Simulation summary

HSE06 run on an O vacancy near the interface of amorphous La2O3 on amorphous HfO2, 0.4 Å into the amorphous HfO2 from interface 2, at a site bonded to 3 Hf + 1 La (remark: one site in one model; shallow levels aren't counted; a lower structure may be missing) finished: stable defect charge at E_F − E_V = 0, with E_V that of a-La2O3 = 2 e, stable charge state at the CBM of amorphous La2O3 = -2 e
optB88-vdW//rev-vdW-DF2 run on dissociation of adsorbed H2 into 2 adsorbed H on Al-terminated RuAl(100) precovered with O at 22.3 atoms/nm², surface cell area 1.07 nm² (remark: not checked against measurements; the surface itself rearranges; may include a further rebuilding of the surface) finished: energy change of the surface reaction, each species adsorbed on its own = 0.16 eV